Simulation summary

Q: What does r2SCAN+rVV10 give for the reaction Si-CH3 + NH3 → Si-NH2 + CH4 of one molecule with one Si-CH3 bond in organosilicate glass (SiCOH) with CH3/Si = 2/3 (Si₂₇C₁₈O₄₅H₅₄ model) (at one 1.83 Å bond picked for a low transition state, with the attacked Si bonded to 3 O and 1 C, and the leaving C to 3 H and 1 Si at angles of 110°, 110° and 112° to the bond) (remark: not checked against measurements; the glass is a bond-switching model)?
A: The energy of the molecule beside the bond before it reacts (relative to the free gas and the empty glass) is 0.30 eV.

Task: estimate the r2SCAN on r2SCAN+rVV10 geometries result for the reaction Si-O + H2O → Si-OH + H-O of one molecule with one Si-O bond in P2O5-SiO2 glass with an atomic ratio Si:P of 8:1 (model composition Si₃₂P₄O₇₄) (at one 1.62 Å bond picked as typical, with the attacked Si bonded to 4 O, and the leaving O to 2 Si at an angle of 137° to the bond) (remark: not checked against measurements; the glass is a bond-switching model; includes a lasting rearrangement of the glass).
Answer: energy of the molecule beside the bond before it reacts (relative to the free gas and the empty glass) -0.28 eV

Q: What does rev-vdW-DF2 on r2SCAN+rVV10 geometries give for the reaction Si-O + H2O → Si-OH + H-O of one molecule with one Si-O bond in amorphous Zn2SiO4 (at one 1.62 Å bond picked for a low transition state, with the attacked Si bonded to 4 O, and the leaving O to 1 Si and 2 Zn at angles of 95° and 142° to the bond) (remark: not checked against measurements; a learned potential made the glass; other bonds change too; the search is unsure in glasses with a metal; includes a lasting rearrangement of the glass)?
A: The energy of the molecule beside the bond before it reacts (relative to the free gas and the empty glass) is -0.48 eV.

Q: What does r2SCAN+rVV10 give for the reaction Si-C + H2 → Si-H + H-C of one molecule with one Si-C bond in hydrogenated amorphous silicon carbon nitride (SiCN:H) with 39 at.% H (model composition Si₃₆N₂₂C₂₈H₅₄) (at one 1.92 Å bond picked for a low transition state, with the attacked Si bonded to 2 N and 2 C, and the leaving C to 1 H and 3 Si at angles of 93°, 102° and 146° to the bond) (remark: not checked against measurements; the glass is a bond-switching model)?
A: The energy of the molecule beside the bond before it reacts (relative to the free gas and the empty glass) is -0.11 eV.

Task: estimate the rev-vdW-DF2 on r2SCAN+rVV10 geometries result for the reaction Al-O + H2O → Al-OH + H-O of one molecule with one Al-O bond in amorphous Zr2Al2O7 (at one 1.81 Å bond picked for a low transition state, with the attacked Al bonded to 5 O, and the leaving O to 1 Al and 2 Zr at angles of 101° and 125° to the bond) (remark: not checked against measurements; a learned potential made the glass; other bonds change too; the search is unsure in glasses with a metal).
Answer: energy of the molecule beside the bond before it reacts (relative to the free gas and the empty glass) 0.22 eV

Task: estimate the r2SCAN+rVV10 result for the reaction Si-O + HF → Si-F + H-O of one molecule with one Si-O bond in organosilicate glass (SiCOH) with CH2 as a quarter of its bridges (modelled as Si32C16O48H32) (at one 1.62 Å bond picked for a low product, with the attacked Si bonded to 4 O, and the leaving O to 2 Si at an angle of 162° to the bond) (remark: not checked against measurements; the glass is a bond-switching model).
Answer: energy of the molecule beside the bond before it reacts (relative to the free gas and the empty glass) -0.44 eV

Q: What does PBE0-D3(BJ) on r2SCAN+rVV10 geometries give for the reaction Si-O + H2O → Si-OH + H-O of one molecule with one Si-O bond in amorphous Hf2Si2O5N2 (at one 1.59 Å bond picked as typical, with the attacked Si bonded to 4 O, and the leaving O to 1 Si and 1 Hf at an angle of 129° to the bond) (remark: not checked against measurements; a learned potential made the glass; other bonds change too; the search is unsure in glasses with a metal)?
A: The energy of the molecule beside the bond before it reacts (relative to the free gas and the empty glass) is 0.71 eV.

Q: What does rev-vdW-DF2 on r2SCAN+rVV10 geometries give for the reaction Ti-O + H2O → Ti-OH + H-O of one molecule with one Ti-O bond in amorphous SrTiO3 (at one 1.96 Å bond picked for a low product, with the attacked Ti bonded to 5 O, and the leaving O to 2 Ti and 1 Sr at angles of 103° and 121° to the bond) (remark: not checked against measurements; a learned potential made the glass; other bonds change too; the search is unsure in glasses with a metal)?
A: The energy of the molecule beside the bond before it reacts (relative to the free gas and the empty glass) is 0.15 eV.